Simulation summary

We ran PBEsol on IrPd3Al4 (space group P4/mmm) and found that its near-Fermi-level density of states (DOS, window half-width ≈ 0.2 eV) is 0.280 states/eV per atom.